Simulation summary

* amorphous SiO2 with a surface OH density of 4.1 nm⁻², reaction O-H* + O-PO(OMe)2* → (O)2PO(OMe)* + MeOH (later ligand exchange; following O-H* + PO(OMe)3 → O-PO(OMe)2* + MeOH; the grafted P is bonded to one O of the surface), lateral cell size 1.45 nm²: transition-state theory on HSE06-D3(BJ)//r2SCAN+rVV10 with a CCSD(T) cluster correction (remark: r2SCAN+rVV10 missed its lab check on barriers; one patch of a glass that a learned potential made) common logarithm of the barrier-crossing rate coefficient in s⁻¹ at 100 °C -21.6, common logarithm of the barrier-crossing rate coefficient in s⁻¹ at 200 °C -14.7, common logarithm of the barrier-crossing rate coefficient in s⁻¹ at 300 °C -10.1, common logarithm of the barrier-crossing rate coefficient in s⁻¹ at 400 °C -7.0
* H/Ge(111) at a coverage of one H on every top-layer Ge atom, etch step (*Ge)Ge(OH)3 + H2O(g) + NH3(g) → *GeH + Ge(OH)4(g) + NH3(g) (H2O breaking the last Ge-Ge back bond, with NH3 as the proton's relay; once the site has reacted with 2 H2O), 1.25 nm² slab model: transition-state theory on RPBE//r2SCAN+rVV10 (remark: r2SCAN+rVV10 missed its lab check on barriers) common logarithm of the rate coefficient in s⁻¹ for crossing the barrier from the adsorbed state at 25 °C -8.4, common logarithm of the rate coefficient in s⁻¹ for crossing the barrier from the adsorbed state at 250 °C 0.1, common logarithm of the rate coefficient in s⁻¹ for crossing the barrier from the adsorbed state at 600 °C 4.5